Simulation summary

| Crystal | System | Method | Remark | Electron barrier height for polarization directed away from the interface [eV] | Electron injection barrier at the electrode to which the polarization points [eV] | Hole Schottky barrier height with polarization pointing away from the interface [eV] | Hole Schottky barrier height with polarization pointing toward the interface [eV] |
|---|---|---|---|---|---|---|---|
| a shorted capacitor of wurtzite Al0.67Sc0.33N (0001) between Ta(111) electrodes | 8 cation planes thick, ordered alloy with zigzag chains of the rarer cation, bcc Ta strained to fit the film, single domain | LDA on r2SCAN+rVV10 geometries | the same calculation in HSE06 missed its lab check; the electrode is strained by up to 5.3%; an electrode reconstructed; an interface reacted | 0.79 | 0.34 | 1.81 | 2.26 |
| PbTiO3(001) thin-film capacitor (polar tetragonal P4mm phase) with VN(001) electrodes at zero bias (short circuit) | 17 cation planes thick, ending in PbO, rock-salt VN strained to fit the film, abrupt single-domain model | LDA on r2SCAN+rVV10 geometries | the same calculation in HSE06 missed its lab check; the electrode is strained by up to 5.3%; carriers spilled into the film in r2SCAN+rVV10, so barriers and fields reflect a pinned band edge, not the interface | -0.11 | -0.05 | 1.77 | 1.71 |
| a shorted capacitor of wurtzite AlN (0001) between WSi2(110) electrodes | 8 cation planes thick, tetragonal WSi2 strained to fit the film, abrupt single-domain model | HSE06 band edges on the r2SCAN+rVV10 line-up | this method missed its lab check; an electrode reconstructed | 2.78 | 3.10 | 2.90 | 2.58 |
| polar o-phase (Pca21) Hf0.5Zr0.5O2 (111) layer between two grounded Ag (111) contacts | 6 cation layers thick, ordered alloy, fcc Ag strained to match the film, abrupt interfaces, single domain, polarization relative to cubic fluorite | PBEsol with a finer k-mesh on r2SCAN+rVV10 geometries | the same calculation in HSE06 missed its lab check; the electrode is strained by up to 6.6%; an electrode reconstructed | 1.47 | 0.83 | 2.55 | 3.19 |
| wurtzite AlN(0001) capacitor with Mo-terminated MoN(0001) electrodes under short-circuit boundary conditions | 8 cation planes in the film, lattice mismatch taken up by straining the NiAs-type MoN, sharp-interface monodomain model | PBEsol with a finer k-mesh on r2SCAN+rVV10 geometries | the same calculation in HSE06 missed its lab check | 2.01 | 2.62 | 2.23 | 1.61 |
| wurtzite-type AlN(0001) layer contacted on both sides by grounded RuAl(110) electrodes | 8 cation planes in the film, lattice mismatch taken up by straining the CsCl-type RuAl, sharp-interface monodomain model | TASK on r2SCAN+rVV10 geometries | the same calculation in HSE06 missed its lab check; the electrode is strained by up to 6.2%; an electrode reconstructed | 3.42 | 3.84 | 2.59 | 2.18 |
| orthorhombic (Pca2_1) Hf0.5Zr0.5O2(001) ferroelectric capacitor with C-terminated TaC(111) electrodes at zero bias | 8 cation planes thick, ordered alloy, rock-salt TaC strained to fit the film, single domain, polarization counted from cubic fluorite | PBEsol on r2SCAN+rVV10 geometries | the same calculation in HSE06 missed its lab check; an electrode reconstructed; an interface reacted | 1.90 | 2.09 | 2.19 | 2.01 |
| a shorted capacitor of tetragonal (P4mm) PbTiO3 (001) between Pt(001) electrodes | 13 cation planes thick, ending in TiO2, fcc Pt strained to fit the film, abrupt single-domain model | LDA on r2SCAN+rVV10 geometries | the same calculation in HSE06 missed its lab check; a band edge is near the Fermi level in r2SCAN+rVV10, so carriers may spill into the film | 0.58 | 0.06 | 1.04 | 1.56 |